Simulation summary

PdTl (Pm-3m) by DFT (r2SCAN) -> net magnetization 0.00 μB/atom
Ti4Re2Hg(001) surface (P4/nmm) by r2SCAN+rVV10 -> surface energy σ 0.93 J m⁻²
BaCaMgGe2 (Amm2) by DFT (r2SCAN) -> crystal density 4.21 g/cm^3, decomposition energy (negative if stable) 40 meV atom⁻¹, cohesive energy of the solid 3.37 eV atom⁻¹, D(E_F) 0.11 per eV per atom
BeGa2Se4 (I-4) by DFT (r2SCAN) -> average volume per atom 22.4 A^3/atom